Ca substituting for Sn in Ti3Sn (space group Pm-3m) (1 in 8) was studied in DFT (LDA), where its electronic density of states near the Fermi level (within about 0.4 eV) equals 1.345 states/eV per atom. An Ag substitutional on Pt (next to 12 Pt) in Pt3Ru2 (space group No. 166) (1/21 substitution) was studied in HISS, where its electronic density of states near the Fermi level (within about 0.4 eV) equals 0.739 states/eV per atom. Within DFT-PBEsol, Ni12PtSb3 (space group No. 123) is found to have an electronic density of states near the Fermi level (within about 0.4 eV) of 1.167 states/eV per atom, a VRH shear modulus G of 83.46 GPa, a Hill-averaged Young's modulus of 220.4 GPa, an elastic stiffness constant C11 of 293.9 GPa, an elastic stiffness constant C12 of 154.9 GPa and an elastic stiffness constant C13 of 163.9 GPa. Neutral antisite Pd on the Ni sublattice in Ni2PdSi2 (space group No. 127) (30-atom simulation cell) was studied in HISS, where its electronic density of states near the Fermi level (within about 0.4 eV) equals 0.105 states/eV per atom. Within DFT-PBEsol, Sn substituting for Ti in orthorhombic LaTiO3 (space group Pnma) (1 in 8) (remark: doubtful: the cells may be in different spin or electronic states, so their differences needn't come from the stated change) is found to have an electronic density of states near the Fermi level (within about 0.4 eV) of 0.508 states/eV per atom. Within HSEsol, La3Al4Si6 (space group P-3m1) is found to have an electronic density of states near the Fermi level (within about 0.4 eV) of 0.284 states/eV per atom. Within DFT (r2SCAN), FeHfB4 (space group No. 65) is found to have an electronic density of states near the Fermi level (within about 0.4 eV) of 0.301 states/eV per atom. SnGa3Au4Ca2 (space group No. 21) was studied in HSE12, where its electronic density of states near the Fermi level (within about 0.4 eV) equals 0.308 states/eV per atom. Within optB88-vdW, an As substitutional on Ge (site 5 of 6) in Ge6C (space group No. 12) (1/24 substitution) is found to have an electronic density of states near the Fermi level (within about 0.4 eV) of 0.110 states/eV per atom. Within DFT-PBEsol, neutral antisite Ru on the W sublattice (next to 4 Pt, 4 Ru and 4 W) in Pt2Ru3W3 (space group No. 47) (32-atom simulation cell) is found to have an electronic density of states near the Fermi level (within about 0.4 eV) of 0.647 states/eV per atom. Within DFT (r2SCAN), Fe9Zr2Hf (space group No. 166) is found to have an electronic density of states near the Fermi level (within about 0.4 eV) of 0.512 states/eV per atom, a spin polarization around the Fermi energy of -21.67 % and a highest spin magnetic moment among all atomic sites of 2.598 Bohr magnetons. Within HISS, As on a lattice site (11-fold site) in omega-phase titanium (1/36 substitution) is found to have an electronic density of states near the Fermi level (within about 0.4 eV) of 0.561 states/eV per atom. A neutral Nb vacancy in NbCr4Ga (space group F-43m) (24-atom cell) was studied in HSEsol, where its electronic density of states near the Fermi level (within about 0.4 eV) equals 0.530 states/eV per atom. Within DFT (r2SCAN), Ta4Mo2ZnGa3 (space group Amm2) is found to have an electronic density of states near the Fermi level (within about 0.4 eV) of 0.304 states/eV per atom. A Ge substitutional on C (site 1 of 3) in Nb6C3N (space group No. 146) (1/12 substitution) was studied in MS-B86bl, where its electronic density of states near the Fermi level (within about 0.4 eV) equals 0.429 states/eV per atom. Within HSE12s, a neutral Te-on-As antisite (site 1 of 2) in Sc6Sb2As3Te (space group C2/m) (36-atom cell) is found to have an electronic density of states near the Fermi level (within about 0.4 eV) of 0.247 states/eV per atom. Within DFT (r2SCAN), a Sb substitutional on Zr in cubic zirconium carbide (1/16 substitution) is found to have an electronic density of states near the Fermi level (within about 0.4 eV) of 0.172 states/eV per atom. MnFe4Ni15 (space group P4/mmm) was studied in r2SCAN+rVV10, where its electronic density of states near the Fermi level (within about 0.4 eV) equals 0.568 states/eV per atom, its spin polarization around the Fermi energy equals -47.49 % and its highest spin magnetic moment among all atomic sites equals 3.648 Bohr magnetons. A Zn substitutional on Co (next to 8 Co and 4 Pd) in Pd3Co5 (space group No. 139) (1/20 substitution) was studied in DFT-PBEsol, where its electronic density of states near the Fermi level (within about 0.4 eV) equals 1.111 states/eV per atom, its spin polarization around the Fermi energy equals -70.48 %, its total spin moment per cell equals 37.79 Bohr magnetons and its highest spin magnetic moment among all atomic sites equals 1.861 Bohr magnetons. A Cl substitutional on Se in ordered InTe0.5Se0.5 (space group No. 166) (1/7 substitution) was studied in optB88-vdW, where its electronic density of states near the Fermi level (within about 0.4 eV) equals 0.479 states/eV per atom. Within DFT (LDA), a Pt substitutional on Ni (site 1 of 3) in Ni5Co4Fe3 (space group No. 10) (1/10 substitution) is found to have an electronic density of states near the Fermi level (within about 0.4 eV) of 0.983 states/eV per atom, a spin polarization around the Fermi energy of -42.12 %, a total spin moment per cell of 34.58 Bohr magnetons and a highest spin magnetic moment among all atomic sites of 2.671 Bohr magnetons. The neutral Zr vacancy (17-fold site) in Sn3Zr5S (space group No. 193) (36-atom simulation cell) was studied in DFT (r2SCAN), where its electronic density of states near the Fermi level (within about 0.4 eV) equals 0.469 states/eV per atom. Within HISS, a P substitutional on Se (site 1 of 2) in Zr6C2NSe3 (space group No. 12) (1/9 substitution) is found to have an electronic density of states near the Fermi level (within about 0.4 eV) of 0.307 states/eV per atom. ZnAuYLa (space group No. 216) was studied in DFT (r2SCAN), where its electronic density of states near the Fermi level (within about 0.4 eV) equals 0.793 states/eV per atom. A S substitutional on O in AlLa3O (space group No. 221) (1/8 substitution) was studied in optB86b-vdW, where its electronic density of states near the Fermi level (within about 0.4 eV) equals 0.748 states/eV per atom. SnHf4C2As (space group No. 187) was studied in DFT (r2SCAN) (remark: doubtful: the average over energy may be far from the value at the Fermi level itself, and can even change the other way), where its electronic density of states near the Fermi level (within about 0.4 eV) equals 0.301 states/eV per atom. Within rVV10, a Bi substitutional on Sn (next to 6 S) in SnZrS2Te2 (space group No. 156) (1/8 substitution) is found to have an electronic density of states near the Fermi level (within about 0.4 eV) of 0.414 states/eV per atom. A neutral Ir vacancy in TaRu3IrCo3 (space group P-4m2) (32-atom cell) was studied in vdW-DF3-opt2, where its electronic density of states near the Fermi level (within about 0.4 eV) equals 1.288 states/eV per atom. Neutral antisite Ti on the Ir sublattice in Rh9IrTi2 (space group No. 123) (48-atom simulation cell) was studied in hybrid DFT (HSE06), where its electronic density of states near the Fermi level (within about 0.4 eV) equals 0.541 states/eV per atom. Within DFT (r2SCAN), Cu8Co (space group No. 71) is found to have an electronic density of states near the Fermi level (within about 0.4 eV) of 0.342 states/eV per atom, a spin polarization around the Fermi energy of -15.43 % and a highest spin magnetic moment among all atomic sites of 1.810 Bohr magnetons. ordered Mg4.5Cd0.5Au3 (space group No. 174) (dopants on nearby sites) was studied in DFT (r2SCAN), where its electronic density of states near the Fermi level (within about 0.4 eV) equals 0.312 states/eV per atom and its E(pair) − E(isolated defects) equals 0.072 eV. Within DFT (r2SCAN), Nb substituting for Hf in Hf2TiCN2 (space group P-3m1) (1 in 8) is found to have an electronic density of states near the Fermi level (within about 0.4 eV) of 0.338 states/eV per atom.